Relaxed structures from a DFT study of randomly placed Zr atoms on Cu sites in Cu (Fm-3m); 12.0 per 100 lattice sites

They can include metastable forms, forms that only their symmetry keeps from distorting, and reference structures, such as a clean host or a free molecule. Many lattices were held, and may come from another functional. Learned potentials proposed many of the starting structures, and made any amorphous part.

A periodic cell (183 Cu and 25 Zr atoms), relaxed in PBEsol with the lattice free:
208
Lattice="3.6297 -9.3141 9.335 3.6899 -7.3846 -11.1594 12.792 5.5654 -0.0588" pbc="T T T"
Cu 3.776 -7.44 -10.987
Cu 16.271 -3.689 -9.304
Cu 9.111 -3.564 -9.344
Cu 14.436 -1.827 -9.317
Cu 5.393 -7.285 -9.183
Zr 7.413 -5.608 -9.18
Cu 10.856 -5.635 -9.231
Cu 12.862 -3.884 -9.186
Zr 5.503 -9.34 -7.593
Cu 16.265 -1.816 -7.551
Cu 14.593 0.085 -7.599
Cu 16.345 -5.679 -7.472
Cu 14.645 -3.772 -7.46
Cu 7.508 -7.55 -7.385
Cu 11 -7.487 -7.406
Zr 10.978 -3.748 -7.363
Cu 12.976 -1.862 -7.36
Cu 9.233 -5.686 -7.275
Cu 12.878 -5.656 -7.333
Cu 5.424 -5.425 -7.309
Cu 7.359 -3.57 -7.34
Cu 11.01 -9.3 -5.671
Cu 3.508 -5.543 -5.665
Cu 7.401 -5.484 -5.71
Cu 12.919 -0.064 -5.668
Cu 9.205 -11.132 -5.638
Zr 5.474 -7.511 -5.579
Cu 9.23 -7.516 -5.614
Cu 12.775 -7.5 -5.629
Cu 16.351 -7.466 -5.626
Cu 11.037 -5.712 -5.577
Cu 14.613 -5.646 -5.584
Cu 16.289 -3.804 -5.59
Cu 12.992 -3.745 -5.598
Cu 5.377 -3.571 -5.629
Cu 11.139 -1.823 -5.629
Cu 14.71 -1.843 -5.586
Zr 5.541 -11.187 -5.534
Cu 7.492 -9.325 -5.465
Cu 9.12 -3.616 -5.503
Cu 7.248 -1.784 -5.514
Cu 11.121 -3.754 -3.967
Cu 9.224 -5.631 -3.93
Cu 7.305 -3.654 -3.877
Cu 11.244 0.045 -3.879
Cu 7.511 -11.216 -3.781
Cu 11.033 -11.06 -3.806
Cu 9.329 -9.264 -3.804
Cu 12.704 -9.215 -3.78
Cu 16.376 -9.008 -3.781
Cu 7.539 -7.353 -3.777
Cu 14.494 -7.426 -3.833
Zr 5.442 -5.56 -3.778
Cu 12.749 -5.609 -3.847
Cu 14.575 -3.728 -3.756
Cu 12.841 -1.893 -3.82
Cu 9.387 -1.818 -3.834
Cu 5.255 -1.718 -3.848
Cu 9.316 -12.918 -3.707
Cu 14.341 -11.022 -3.732
Cu 10.993 -7.45 -3.741
Cu 18.27 -7.349 -3.714
Cu 16.339 -5.662 -3.736
Cu 3.561 -3.616 -3.696
Cu 14.612 -0.033 -3.745
Cu 12.874 1.832 -3.749
Cu 5.314 -9.319 -3.634
Cu 3.487 -7.484 -3.559
Cu 16.41 -11.073 -2.435
Zr 7.263 -1.569 -2.117
Zr 9.323 0.336 -2.058
Zr 14.598 -13.122 -1.978
Cu 9.335 -11.067 -1.987
Zr 7.364 -9.251 -1.953
Cu 14.642 -9.14 -2.026
Zr 9.251 -3.886 -1.994
Cu 11.069 -12.937 -1.855
Cu 7.308 -12.727 -1.924
Cu 5.385 -11.158 -1.855
Cu 12.709 -10.964 -1.877
Zr 18.365 -9.257 -1.877
Cu 5.447 -7.416 -1.881
Cu 11.18 -5.709 -1.888
Cu 16.423 -3.768 -1.934
Cu 12.583 -3.671 -1.889
Cu 14.425 -1.988 -1.9
Cu 11.05 -1.78 -1.949
Cu 12.853 -0.07 -1.909
Cu 7.003 1.552 -1.85
Cu 11.379 1.873 -1.92
Cu 8.964 -14.795 -1.775
Cu 10.928 -9.236 -1.843
Cu 12.736 -7.6 -1.843
Cu 16.423 -7.356 -1.819
Cu 9.29 -7.315 -1.847
Cu 7.346 -5.744 -1.766
Zr 14.438 -5.562 -1.829
Cu 3.453 -5.536 -1.824
Cu 1.753 -3.771 -1.779
Cu 13.005 3.736 -1.77
Zr 5.463 -3.658 -1.716
Cu 3.383 -1.924 -1.697
Cu 5.048 -0.166 -1.73
Zr 14.852 -10.936 -0.124
Cu 5.364 1.683 -0.051
Zr 10.851 3.711 -0.112
Zr 9.095 -12.823 -0.043
Cu 7.244 -11.005 0.047
Cu 11.059 -11.034 -0.01
Cu 9.195 -9.295 -0.002
Cu 5.478 -9.248 -0.015
Cu 16.549 -9.015 0.003
Cu 14.579 -7.488 0.004
Zr 3.546 -7.441 -0.018
Cu 7.34 -7.421 0.049
Cu 5.525 -5.64 0.03
Cu 16.455 -5.44 -0.031
Cu 12.677 -1.882 0.013
Cu 14.437 -0.056 -0.008
Cu 11.161 0.119 0.007
Cu 5.575 -12.818 0.079
Cu 12.77 -9.183 0.088
Cu 10.949 -7.414 0.06
Cu 9.204 -5.616 0.088
Cu 12.679 -5.605 0.105
Cu 3.502 -3.807 0.112
Cu 7.414 -3.778 0.098
Cu 11.028 -3.808 0.091
Cu 14.418 -3.697 0.061
Cu 5.516 -1.808 0.133
Cu 7.224 0.016 0.14
Cu 12.885 1.874 0.091
Cu 7.305 -14.819 0.187
Zr 9.261 -1.778 0.159
Cu 3.54 -0.155 0.178
Cu 9.113 1.642 0.232
Cu 1.794 -1.922 0.312
Cu 16.429 -7.242 1.679
Cu 14.628 -5.512 1.731
Cu 12.737 -11.142 1.818
Cu 5.455 -10.969 1.822
Cu 10.92 -9.298 1.78
Cu 7.345 -9.246 1.76
Cu 5.488 -7.45 1.824
Cu 9.109 -7.441 1.814
Cu 12.866 -7.343 1.805
Cu 7.298 -5.584 1.806
Cu 5.51 -3.797 1.774
Cu 3.788 -1.974 1.836
Cu 7.289 -12.885 1.901
Cu 9.134 -11.053 1.908
Cu 14.866 -9.22 1.865
Cu 3.681 -5.561 1.868
Cu 10.957 -5.553 1.935
Cu 1.795 -3.942 1.927
Cu 9.184 -3.802 1.906
Cu 12.772 -3.693 1.914
Cu 16.41 -3.702 1.858
Cu 7.273 -1.934 1.941
Cu 14.501 -1.857 1.874
Cu 12.761 -0.056 1.904
Cu 10.959 1.724 1.927
Cu 11.088 -1.866 2.009
Cu 5.548 -0.133 1.971
Cu 9.098 0.027 2.058
Cu 10.918 -7.417 3.448
Cu 7.259 -7.453 3.51
Cu 7.273 -10.983 3.645
Cu 9.145 -9.275 3.578
Zr 12.894 -9.272 3.595
Cu 5.544 -9.227 3.599
Cu 3.694 -7.354 3.595
Cu 14.881 -7.347 3.598
Zr 18.187 -7.33 3.632
Cu 5.568 -5.608 3.631
Cu 9 -5.609 3.618
Cu 12.923 -5.533 3.569
Cu 16.385 -5.434 3.618
Cu 7.286 -3.731 3.638
Cu 9.127 -1.933 3.643
Cu 14.654 -0.077 3.639
Cu 3.798 -3.842 3.675
Cu 10.977 -3.711 3.686
Cu 14.62 -3.62 3.654
Cu 5.481 -1.994 3.72
Cu 12.823 -1.843 3.791
Cu 10.927 -0.122 3.764
Cu 13.091 -7.277 5.246
Cu 10.988 -9.034 5.338
Zr 10.885 -5.754 5.529
Cu 3.863 -5.674 5.489
Cu 7.303 -5.417 5.475
Cu 9.083 -3.693 5.473
Cu 10.847 -1.922 5.534
Zr 3.819 -9.144 5.58
Zr 8.775 -7.648 5.619
Cu 5.751 -7.309 5.557
Cu 14.831 -5.615 5.636
Cu 14.67 -1.67 5.602
Cu 5.387 -11.256 5.731
Cu 6.937 -9.483 5.698
Zr 12.882 -3.757 5.78
Cu 3.794 -7.204 7.428
Cu 12.791 -6.183 7.367
Cu 8.887 -5.586 7.399
Cu 14.914 -3.663 7.442
Cu 5.44 -9.272 7.706
Cu 7.088 -7.482 7.718

A periodic cell (183 Cu and 25 Zr atoms), relaxed in PBEsol with the lattice free:
208
Lattice="3.7154 -7.3663 -11.0482 -11.2566 3.6743 -7.3961 7.4601 11.0022 -3.6416" pbc="T T T"
Cu -3.773 1.846 -20.266
Cu -1.925 3.762 -20.348
Cu -0.045 5.496 -20.278
Cu -2.042 1.915 -18.591
Cu -5.451 -1.73 -18.462
Cu -3.762 3.665 -18.475
Cu -0.151 3.735 -18.494
Cu -3.66 0.019 -18.375
Cu -1.968 5.41 -18.388
Cu 1.745 5.458 -18.431
Cu 0.012 7.297 -18.369
Cu 5.441 5.493 -18.296
Zr -0.315 1.78 -16.661
Cu 1.711 3.576 -16.667
Cu -0.109 5.447 -16.668
Cu -1.908 7.256 -16.69
Cu -5.541 -0.014 -16.593
Cu -3.687 1.796 -16.581
Cu 3.758 1.79 -16.574
Cu -2.114 3.751 -16.564
Cu -3.828 5.552 -16.585
Cu -0.054 9.117 -16.583
Cu -5.678 -3.716 -16.515
Cu -3.881 -1.853 -16.511
Cu -7.387 -1.81 -16.493
Cu -2.092 -0.166 -16.486
Zr 3.597 5.432 -16.457
Cu 1.703 7.313 -16.52
Cu 5.531 3.62 -16.39
Cu -0.16 -0.158 -14.833
Cu -7.389 0.028 -14.807
Cu -5.555 1.755 -14.808
Cu -3.888 3.663 -14.802
Cu 1.72 5.465 -14.768
Cu -0.138 7.148 -14.768
Cu -1.777 8.975 -14.801
Cu 1.669 9.088 -14.757
Cu -0.134 -3.755 -14.684
Cu -3.883 -3.686 -14.747
Cu 1.786 -2.009 -14.721
Cu -5.673 -1.872 -14.702
Cu -2.047 -1.913 -14.673
Cu -3.878 -0.099 -14.693
Cu 3.936 0.017 -14.676
Cu 5.634 1.793 -14.694
Cu 7.429 3.723 -14.715
Cu -5.511 5.575 -14.749
Cu -2.189 5.651 -14.737
Cu 3.629 7.413 -14.682
Cu -3.81 7.487 -14.722
Cu -2.161 1.751 -14.614
Zr 1.906 1.843 -14.579
Cu 5.655 5.54 -14.625
Cu 3.857 3.583 -14.531
Zr -0.312 3.815 -14.51
Cu 3.779 5.483 -13.089
Zr 3.807 -2.086 -12.952
Cu -9.116 0.104 -13.002
Cu -0.243 1.448 -13.025
Cu -7.418 1.814 -12.953
Cu 1.737 -3.834 -12.945
Cu -3.887 -1.97 -12.918
Cu 1.983 -0.16 -12.865
Cu -5.722 -0.083 -12.937
Cu -2.158 -0.114 -12.92
Cu -3.973 1.749 -12.868
Cu 7.429 1.758 -12.879
Cu 5.732 3.578 -12.923
Cu -5.551 3.67 -12.908
Cu -2.41 3.699 -12.9
Cu -3.923 5.648 -12.923
Cu -2.035 7.392 -12.866
Cu -5.589 7.491 -12.851
Cu 5.499 7.471 -12.942
Cu -0.198 9.142 -12.914
Cu -0.16 -5.435 -12.844
Cu -1.971 -3.682 -12.837
Zr -0.027 -1.845 -12.794
Cu 5.68 -0.106 -12.806
Cu 3.973 1.64 -12.816
Cu 7.41 5.548 -12.826
Cu -3.702 9.139 -12.81
Cu -1.879 10.959 -12.814
Zr 9.289 3.738 -12.722
Cu 1.728 4.133 -12.734
Cu -0.431 5.639 -12.682
Zr 1.714 7.183 -12.702
Cu -0.447 3.419 -11.585
Cu -3.944 -0.144 -11.174
Cu -5.766 1.726 -11.161
Cu -2.106 1.701 -11.2
Zr 1.806 1.929 -11.205
Cu 3.926 3.459 -11.219
Cu -7.376 3.661 -11.185
Cu -2.044 -1.812 -11.058
Cu -7.586 -0.095 -11.103
Cu -9.221 1.904 -11.115
Cu -3.956 3.687 -11.081
Cu -5.652 5.579 -11.118
Cu -2.269 5.552 -11.089
Cu 3.822 7.689 -11.078
Cu 1.715 9.333 -11.083
Cu 1.817 -5.376 -11.034
Cu 3.851 -3.856 -10.969
Cu 5.743 -1.891 -10.966
Cu 3.845 -0.086 -10.963
Cu -0.193 0.054 -11.032
Cu 5.681 1.746 -11.011
Cu 7.355 3.553 -10.99
Zr 5.443 5.525 -10.986
Cu -3.842 7.404 -10.964
Zr 7.515 7.514 -10.984
Cu -0.319 7.58 -10.998
Cu -1.833 12.728 -10.981
Cu -0.019 -3.686 -10.909
Cu 1.969 -1.948 -10.949
Cu 2.625 5.423 -10.876
Cu 9.445 5.587 -10.889
Cu -5.576 9.176 -10.855
Cu -2.058 9.216 -10.943
Cu -0.172 10.879 -10.946
Cu -3.679 11.032 -10.926
Zr 0.11 5.233 -9.849
Cu -0.014 -1.731 -9.379
Cu -5.823 -0.158 -9.357
Cu -5.754 3.668 -9.379
Cu -2.105 3.709 -9.388
Cu 3.89 -1.954 -9.295
Cu -3.891 -1.764 -9.326
Cu 1.916 -0.067 -9.301
Cu 5.762 -0.041 -9.282
Cu -7.486 1.683 -9.293
Cu 3.831 1.873 -9.273
Cu -9.099 3.601 -9.317
Cu 7.562 5.296 -9.281
Cu -4.009 5.465 -9.296
Cu 2.007 -3.743 -9.209
Cu -1.952 -0.088 -9.233
Zr -3.933 1.75 -9.249
Zr -0.068 1.947 -9.179
Cu -7.333 5.569 -9.229
Cu -2.02 7.275 -9.155
Cu -5.656 7.362 -9.186
Zr 1.953 7.462 -9.24
Cu 3.674 9.468 -9.159
Cu 5.584 3.593 -9.117
Cu 5.43 7.477 -9.098
Cu -0.201 9.099 -9.116
Cu -3.779 9.216 -9.097
Cu 1.604 10.829 -9.063
Cu -1.921 10.993 -9.091
Cu 2.132 3.693 -9.002
Cu -0.059 12.716 -9.028
Cu 3.819 5.471 -8.821
Zr -11.068 3.82 -7.574
Cu -2.305 5.352 -7.587
Cu -0.033 7 -7.561
Cu 2.08 -1.87 -7.49
Cu -3.827 -0.159 -7.484
Zr 7.674 7.211 -7.511
Cu -3.9 7.301 -7.474
Cu -1.86 -1.727 -7.422
Cu 0.215 -0.161 -7.437
Zr 3.869 0.039 -7.432
Cu -5.814 1.481 -7.373
Cu -2.021 1.973 -7.393
Cu -4.125 3.663 -7.369
Cu -1.903 9.123 -7.35
Zr 5.581 9.528 -7.387
Cu 1.911 1.87 -7.256
Zr -7.404 3.595 -7.32
Cu 3.865 3.568 -7.257
Cu 5.637 5.477 -7.346
Cu -5.66 5.586 -7.332
Cu -0.081 10.88 -7.289
Cu 1.971 5.587 -7.239
Cu 3.789 7.454 -7.229
Cu 1.889 9.227 -7.204
Zr -0.131 3.935 -7.105
Cu 3.488 11.11 -7.072
Cu -1.764 0.07 -5.867
Zr -3.902 1.656 -5.553
Cu -0.007 1.656 -5.646
Cu 2.053 3.71 -5.557
Zr -1.798 7.037 -5.643
Cu 0.182 -1.606 -5.455
Cu 1.986 -0.02 -5.526
Cu 3.94 1.903 -5.5
Cu -2.225 3.75 -5.516
Cu -3.988 5.459 -5.514
Cu 3.753 5.475 -5.523
Cu 1.952 7.403 -5.509
Cu 7.671 9.093 -5.492
Cu 3.71 9.232 -5.354
Cu 5.481 11.225 -5.372
Cu -5.725 3.684 -5.326
Zr 5.647 7.305 -5.327
Cu 0.346 5.591 -5.206
Cu -0.222 3.549 -4.061
Cu -1.846 1.66 -3.747
Zr 1.976 1.946 -3.685
Cu 3.93 3.761 -3.655
Cu 5.599 9.319 -3.657
Cu 2.117 5.415 -3.64
Cu 3.668 7.335 -3.576
Cu 0.192 0.058 -3.435
Cu -0.011 2.129 -1.956
Cu 2.158 3.692 -1.7

A periodic cell (183 Cu and 25 Zr atoms), relaxed in PBEsol with the lattice free:
208
Lattice="0.0827 7.4423 10.9067 -0.1255 -11.2336 7.3176 14.937 0.167 -0.0009" pbc="T T T"
Cu 3.879 -0.019 0.112
Cu 7.496 0.015 0.139
Zr 11.303 -1.636 1.676
Cu 13.087 0.423 1.717
Cu 0.036 -1.349 1.787
Cu 3.824 -1.799 1.866
Cu 1.977 0.119 1.855
Cu 9.371 0.192 1.883
Cu 5.666 -0.007 1.967
Zr 7.633 -1.963 2.091
Zr 14.712 -3.359 3.197
Cu 1.925 -1.777 3.547
Cu 13.127 -1.105 3.6
Cu 13.083 2.04 3.635
Cu 3.639 -3.669 3.653
Cu 11.788 -3.198 3.656
Cu 5.482 -1.851 3.739
Cu 3.769 0.004 3.673
Cu 0.142 0.16 3.721
Cu 7.528 0.262 3.657
Cu 11.202 0.385 3.722
Cu 1.966 1.827 3.744
Cu 5.639 1.882 3.709
Cu 9.344 2.021 3.672
Cu 5.56 -5.436 3.766
Cu 9.613 -1.562 3.782
Cu 7.431 -3.847 4.001
Cu 8.977 -5.806 4.146
Cu 9.662 -3.573 5.062
Zr -0.032 -5.539 5.244
Cu 7.506 -1.663 5.165
Cu 12.833 -7.453 5.258
Cu 11.137 -5.562 5.414
Cu 1.89 -3.587 5.435
Cu 5.375 -3.643 5.433
Cu 11.471 -1.574 5.443
Cu 5.639 0.032 5.371
Cu 9.334 0.286 5.432
Cu 3.828 1.848 5.413
Cu 1.784 3.65 5.368
Cu 1.771 -7.542 5.453
Cu 3.551 -5.438 5.468
Cu 3.657 -1.755 5.487
Cu 1.94 0.026 5.451
Cu 13.117 0.44 5.504
Cu 7.484 1.975 5.499
Cu 14.947 2.083 5.461
Cu 11.209 2.165 5.518
Cu 9.319 3.79 5.502
Cu 9.149 -7.685 5.594
Zr 14.835 -1.687 5.573
Cu 7.149 -5.792 5.693
Cu 12.929 -3.644 5.688
Cu 5.551 -7.614 5.844
Cu 9.368 -1.682 6.913
Cu 9.279 -5.697 7.026
Zr 7.563 -3.566 6.993
Cu 12.834 -9.298 7.14
Cu 3.515 -7.388 7.106
Cu 10.934 -3.666 7.135
Cu 7.419 -0.027 7.07
Cu 11.109 -7.507 7.219
Zr 14.718 -7.473 7.242
Cu 12.837 -5.588 7.195
Cu 5.307 -5.456 7.222
Cu 3.64 -3.559 7.243
Cu 5.561 -1.78 7.156
Cu 3.935 0.105 7.204
Cu 5.693 1.876 7.205
Zr 3.87 3.869 7.244
Cu -0.076 -10.953 7.262
Cu 1.928 -9.402 7.334
Cu 9.238 -9.41 7.35
Cu 7.469 -7.641 7.341
Cu 1.837 -5.527 7.263
Cu 1.913 -1.573 7.349
Cu 14.878 0.25 7.333
Cu 9.276 2.042 7.28
Cu 13.203 2.251 7.29
Cu 0.102 3.792 7.279
Cu 7.441 3.793 7.277
Cu 11.216 3.92 7.32
Cu 5.538 -9.536 7.405
Cu 14.833 -3.714 7.377
Zr 11.234 0.218 7.352
Cu 12.955 -1.828 7.482
Zr 1.892 1.768 7.502
Cu 1.759 -3.753 8.929
Cu 10.896 -2.043 8.909
Cu 8.966 0.004 8.86
Cu 12.908 -3.749 8.958
Cu 0.015 -1.908 8.991
Cu 7.311 -1.817 9.041
Cu 5.769 0.115 9.006
Cu 13.239 0.187 9.02
Cu 7.462 1.969 9.003
Cu 9.309 3.756 9.049
Cu 14.99 5.693 9.035
Cu 11.095 -9.271 9.07
Cu 9.257 -7.615 9.114
Zr 5.302 -7.472 9.101
Zr 7.466 -5.633 9.08
Zr 10.963 -5.541 9.105
Cu 14.69 -5.503 9.116
Cu 3.723 -5.3 9.144
Cu 5.598 -3.658 9.066
Cu 11.472 2.226 9.068
Cu 3.683 -9.496 9.226
Cu -0.039 -9.401 9.243
Cu 7.351 -9.323 9.156
Cu 12.904 -7.474 9.167
Zr 1.91 -7.43 9.23
Cu 9.136 -3.612 9.204
Zr 3.74 -1.706 9.24
Cu 4.022 1.869 9.164
Cu 5.823 3.824 9.151
Cu 2.003 4.051 9.201
Cu 12.991 4.184 9.237
Cu 7.558 5.615 9.173
Cu 4.037 5.69 9.188
Cu 11.136 5.668 9.224
Cu 1.683 -0.049 9.513
Zr 14.717 2.308 9.587
Cu 11.037 0.11 10.069
Cu 9.302 1.738 10.722
Cu 14.625 -3.676 10.784
Zr 12.743 -1.803 10.78
Cu 2.183 2.072 10.789
Cu 10.981 3.725 10.802
Cu 3.951 3.865 10.843
Cu 11.068 -7.503 10.938
Cu 14.753 -7.345 10.935
Cu 12.923 -5.539 10.947
Cu 1.627 -2.317 10.888
Cu 7.337 0.25 10.88
Cu 7.662 3.698 10.94
Cu 9.332 5.63 10.89
Cu 13.37 5.991 10.873
Cu 7.412 -7.514 10.988
Cu 5.517 -5.531 11.033
Cu 7.332 -3.672 10.97
Cu 5.793 -1.74 11.004
Cu 14.729 -0.108 10.99
Cu 4.161 0.208 11.026
Cu 5.734 2.109 10.954
Cu 5.805 5.601 11.012
Cu 9.197 -5.631 11.123
Cu 10.951 -3.753 11.136
Cu 3.931 -3.611 11.055
Zr 9.22 -1.619 11.052
Cu 2.095 5.748 11.068
Zr 1.861 -5.319 11.173
Cu 12.762 1.451 11.176
Cu 0.275 4.169 11.176
Cu 3.689 -7.392 11.269
Cu 13.032 3.706 12.042
Zr 1.926 -0.128 12.412
Cu 10.894 0.638 12.363
Cu 0.058 1.844 12.423
Cu 2.189 3.757 12.627
Cu 5.662 -7.425 12.722
Cu 12.955 -7.38 12.731
Cu 11.106 -5.723 12.711
Cu 14.676 -5.549 12.737
Cu 12.96 -3.767 12.72
Cu 4.002 -1.854 12.742
Cu 3.935 1.964 12.746
Cu 7.37 -5.622 12.777
Cu 9.058 -3.771 12.793
Cu 5.723 -3.716 12.844
Cu 14.906 -2.045 12.778
Cu 5.82 0.111 12.809
Cu 5.574 3.819 12.826
Cu 3.886 -5.373 12.891
Cu 7.319 -1.876 12.934
Cu 11.096 -1.806 12.924
Cu 13.186 -0.349 12.904
Cu 7.343 2.146 12.862
Cu 2.103 -3.508 13.042
Cu 8.703 0.199 13.03
Zr 9.845 3.14 13.091
Zr 12.678 1.861 14.051
Cu 1.723 -5.655 14.288
Cu 1.968 1.878 14.315
Cu 0.077 -0.121 14.45
Cu 14.791 -3.78 14.479
Cu 9.148 -5.705 14.612
Cu 12.978 -5.623 14.587
Zr 11.029 -3.821 14.58
Cu 9.12 -1.856 14.609
Cu 12.989 -1.947 14.604
Cu 1.934 -1.775 14.624
Cu 5.705 -5.539 14.651
Cu 7.489 -3.797 14.676
Cu 3.96 -3.707 14.663
Cu 10.868 -0.059 14.664
Zr 3.951 -0.009 14.698
Cu 5.692 -2.013 14.764
Cu 7.182 -0.066 14.848
Cu 14.865 -1.799 16.157
Zr 1.876 -3.868 16.283
Cu 11.095 -1.834 16.338
Cu 13.103 -3.69 16.351
Cu 5.684 -3.823 16.512
Cu 9.171 -3.762 16.5
Cu 3.848 -1.998 16.543
Cu 7.431 -1.991 16.51
Cu 11.156 -3.603 18.034
